r2SCAN+rVV10 predicts that C4H14Al2N2O10P2 (P21/c) has an avg. Bader vol. (N) of 10.5 Å3, an avg. Bader vol. (H) of 4.1 Å3, an avg. Bader vol. (Al) of 3.5 Å3, an avg. Bader vol. (C) of 7.7 Å3, an avg. Bader vol. (P) of 2.7 Å3 and an avg. Bader vol. (O) of 15.9 Å3.

r²SCAN gives HfPdAs (I4/mmm) an avg. Bader vol. (Hf) of 14.2 Å3, an avg. Bader vol. (Pd) of 16.1 Å3 and an avg. Bader vol. (As) of 21.0 Å3.

r²SCAN predicts that BaFe2As2 (I4/mmm) has an avg. Bader vol. (Ba) of 26.5 Å3, an avg. Bader vol. (Fe) of 13.5 Å3 and an avg. Bader vol. (As) of 27.0 Å3.

r2SCAN+U+rVV10 gives Cu2AlBr6 (C2/m) an avg. Bader vol. (Cu) of 14.3 Å3, an avg. Bader vol. (Al) of 5.4 Å3 and an avg. Bader vol. (Br) of 36.5 Å3.

r²SCAN gives Hf2Zr13 (P-1) an avg. Bader vol. (Hf) of 28.8 Å3 and an avg. Bader vol. (Zr) of 22.3 Å3.

r²SCAN gives Ge12Si17P3 (P1) an avg. Bader vol. (Ge) of 22.3 Å3, an avg. Bader vol. (Si) of 19.0 Å3 and an avg. Bader vol. (P) of 26.2 Å3.

r²SCAN gives Zr (R-3m) an avg. Bader vol. (Zr) of 23.5 Å3.

r2SCAN+rVV10 predicts that SnTe3 (Cmcm) has an avg. Bader vol. (Sn) of 24.6 Å3 and an avg. Bader vol. (Te) of 34.4 Å3.

r²SCAN predicts that Y2MnC2 (Pnma) has an avg. Bader vol. (Y) of 15.4 Å3, an avg. Bader vol. (Mn) of 15.0 Å3 and an avg. Bader vol. (C) of 16.2 Å3.

r²SCAN gives Gd3CuAl3Ge2 (P-62m) an avg. Bader vol. (Gd) of 18.2 Å3, an avg. Bader vol. (Cu) of 21.3 Å3, an avg. Bader vol. (Al) of 15.9 Å3 and an avg. Bader vol. (Ge) of 28.4 Å3.

r2SCAN+U predicts that CsCoVF6 (P-1) has an avg. Bader vol. (Cs) of 38.3 Å3, an avg. Bader vol. (Co) of 9.1 Å3, an avg. Bader vol. (V) of 7.7 Å3 and an avg. Bader vol. (F) of 14.6 Å3.

r²SCAN gives NaCaCuF6 (P-31c) an avg. Bader vol. (Na) of 8.6 Å3, an avg. Bader vol. (Ca) of 12.2 Å3, an avg. Bader vol. (Cu) of 7.0 Å3 and an avg. Bader vol. (F) of 15.5 Å3.

r2SCAN+rVV10 gives alpha-selenium dioxide an avg. Bader vol. (Se) of 14.1 Å3 and an avg. Bader vol. (O) of 14.7 Å3.

r²SCAN gives Ca2PdSi (P21/m) an avg. Bader vol. (Ca) of 15.7 Å3, an avg. Bader vol. (Pd) of 33.6 Å3 and an avg. Bader vol. (Si) of 33.8 Å3.

r²SCAN gives Co3Ni3Rh2 (Pmmn) an avg. Bader vol. (Co) of 10.3 Å3, an avg. Bader vol. (Ni) of 10.7 Å3 and an avg. Bader vol. (Rh) of 14.7 Å3.

r2SCAN+rVV10 gives Sr3Ir2Sb4 (C2/m) an avg. Bader vol. (Sr) of 19.7 Å3, an avg. Bader vol. (Ir) of 25.3 Å3 and an avg. Bader vol. (Sb) of 33.1 Å3.